Calculated properties

r2SCAN gives an O atom (bonded to 1 In and 2 Zn; 3.99 Å from the defect) at interstitial H (charge -1; as H on metal; nearest metals Ga at 1.6 Å, Ga at 3.3 Å, Zn at 3.5 Å, Zn at 3.5 Å and Ga at 3.6 Å) in amorphous InGaZnO4 of low density (4.75 g/cm³) (remark: not checked against measurements; a learned potential made the glass; usually not the lowest form at this charge; includes a lasting rearrangement of the glass; without the cell's charged background, about 0.2 eV higher per unit of positive charge; with the core hole its sign may differ) an O 1s binding energy shift in the initial-state approximation, relative to the O mean in the pristine film of -0.56 eV and an initial-state O 1s core-level shift (CLS) from the same atom's binding energy in the pristine structure of 0.03 eV.